crystal & method & remark & result \\
\hline
Im-3m Na(110) on Pm-3m PrCd(100) & r²SCAN+rVV10 & - & work of separation per unit area 1.08 J m⁻²; shortest nearest-neighbor distance across the interface 3.01 Å; contact potential across the interface -1.02 eV \\
NiAl(110)/ferroelectric orthorhombic ZrO$_2$(100), lattice match 2 & r²SCAN+rVV10 & this method failed a lab check: work of separation & work of separation per unit area 1.02 J m⁻² \\
Cu$_6$Sn$_5$(001)/Y$_2$SiO$_5$(20$\bar{1}$) & r²SCAN+rVV10 & this method failed a lab check: work of separation & work of separation per unit area 0.861 J m⁻² \\
HfB$_2$(0001)/Pt(111) & r²SCAN+rVV10 & - & work of separation per unit area 6.40 J m⁻²; shortest nearest-neighbor distance across the interface 2.56 Å; contact potential across the interface -1.05 eV \\